Simulation summary

| Compound | Symmetry | System | Functional | Remark | Result | experimental value |
|---|---|---|---|---|---|---|
| Co1 Ni1 Pt1 | P3m1 | - | rev-vdW-DF2 | - | average DOS within approximately ±0.4 eV of the Fermi level 1.250 states/eV per atom; spin polarisation near the Fermi level -65.50 %; largest local magnetic moment (spin contribution) 1.823 Bohr magnetons | - |
| C1 Hf2 N3 Nb2 | Pm | O_N center (site 1 of 3), biaxial strain: -0.75%, strain plane: (001) ({0001} in the hexagonal basis), O doping level: 16.7% | r2SCAN meta-GGA | - | average DOS within approximately ±0.4 eV of the Fermi level 0.246 states/eV per atom | - |
| ferrite (Fe) | - | - | revPBE | - | average DOS within approximately ±0.4 eV of the Fermi level 0.908 states/eV per atom; spin polarisation near the Fermi level 28.93 %; largest local magnetic moment (spin contribution) 2.202 Bohr magnetons | ordered moment 2.18 μB (for Fe, net of 3d and 4s parts, neutron diffraction) |
| TiCoGe | P31m | - | DFT-LDA | - | average DOS within approximately ±0.4 eV of the Fermi level 0.843 states/eV per atom; largest local magnetic moment (spin contribution) 0.001 Bohr magnetons | - |
| Hf1 Ni1 Si4 Ti2 | Pm | - | DFT-LDA | - | average DOS within approximately ±0.4 eV of the Fermi level 0.578 states/eV per atom | - |
| ordered SnSi1.5Ge0.5C2 | P3m1 | - | r2SCAN meta-GGA | - | average DOS within approximately ±0.4 eV of the Fermi level 0.079 states/eV per atom | - |
| Al3 C3 In1 | P-6m2 | N_C center (5-fold site), doped with 16.7% nitrogen | DFT-LDA | - | average DOS within approximately ±0.4 eV of the Fermi level 0.209 states/eV per atom | - |
| AlB2-type HfB2 | - | - | DFT (PBE) | - | average DOS within approximately ±0.4 eV of the Fermi level 0.090 states/eV per atom | - |
| Mo2 Re1 S8 Ti1 | Pmm2 | - | GFN1-xTB (tight binding) | doubtful: it relaxed to a cell whose proportions differ from the given one's by over 8% | average DOS within approximately ±0.4 eV of the Fermi level 0.526 states/eV per atom | - |
| Au1 Cu1 Hf2 Si4 | P-4m2 | - | AM05 | doubtful | average DOS within approximately ±0.4 eV of the Fermi level 0.352 states/eV per atom | - |
| rock-salt TiN | Fm-3m | neutral Ti vacancy, 32-atom cell | DFT (PBE) | - | average DOS within approximately ±0.4 eV of the Fermi level 0.419 states/eV per atom | - |
| C2 Hf1 N3 Zr4 | Cm | H_i^× center, 30-site supercell | DFT (PBE) | - | average DOS within approximately ±0.4 eV of the Fermi level 0.256 states/eV per atom | - |
| D023 ZrAl3 | I4/mmm | Hf_Zr center, doped with 10% hafnium | DFT (PBE) | - | average DOS within approximately ±0.4 eV of the Fermi level 0.280 states/eV per atom | - |
| AlCu | P4/mmm | - | LAK | - | average DOS within approximately ±0.4 eV of the Fermi level 0.277 states/eV per atom; directionally averaged bare plasma frequency 7.465 eV; basal-plane Drude plasma energy ħω_p 6.929 eV; Drude plasma energy ħω_p along the c axis 8.434 eV; ρ × λ (directional average) 9.562 10⁻¹⁶ Ω m²; ρλ perpendicular to the c-axis 10.95 10⁻¹⁶ Ω m² | - |
| B1 S3 Sc1 | I-4m2 | Be_B center, 1-in-5 replacement | DFT-LDA | doubtful | average DOS within approximately ±0.4 eV of the Fermi level 0.296 states/eV per atom | - |
| ordered Pt2Ge0.5Si0.5 | C2/m | In_Si center, 1-in-4 replacement | DFT (PBE) | - | average DOS within approximately ±0.4 eV of the Fermi level 0.298 states/eV per atom | - |